Simulation summary

In23NbSb8S48 [#6], (100) surface | r²SCAN (remark: may be polar) | surface energy per unit area: 0.25 J/m2
Na2Ca11Mg21Ga2O36 [#156], (10-11) surface | r²SCAN | surface energy per unit area: 1.83 J/m2
Nb4Pt4In3Ga [#121], (112) surface | r2SCAN+rVV10 (remark: may be polar) | surface energy per unit area: 2.05 J/m2
Cu3MoAsSe3 [#28], (011) surface | r²SCAN (remark: may be polar) | surface energy per unit area: 0.68 J/m2
Ga11Al12Ge2As23 [#156], (11-20) surface | r²SCAN | surface energy per unit area: 0.79 J/m2
AlVO4 [#63], (011) surface | r²SCAN | surface energy per unit area: 0.68 J/m2
SiHSeF [#6], (001) surface | r2SCAN+rVV10 | surface energy per unit area: 0.11 J/m2
TaW3B4 [#25], (013) surface | r²SCAN | surface energy per unit area: 2.77 J/m2
Ba3AuI5 [#187], (10-10) surface, alt. termination | r2SCAN+rVV10 | surface energy per unit area: 0.35 J/m2
BiSc(BO3)2 [#148], (11-20) surface | r²SCAN | surface energy per unit area: 0.79 J/m2
YCo [R-3m], (0001) surface | r²SCAN | surface energy per unit area: 0.72 J/m2
Ti9O2N8 [P-1], (120) surface | r²SCAN | surface energy per unit area: 1.41 J/m2
NaCaAlTeO6 [#146], (01-15) surface | r²SCAN (remark: may be polar) | surface energy per unit area: 1.45 J/m2
SmCo2RuB2 [#65], (111) surface | r²SCAN | surface energy per unit area: 2.10 J/m2
CsBi2CuSe4 [#36], (110) surface | r2SCAN+rVV10 (remark: perhaps lowered by a distortion) | surface energy per unit area: 0.38 J/m2
BaLaPd4GeSi3 [#123], (001) surface, alt. termination | r²SCAN | surface energy per unit area: 0.82 J/m2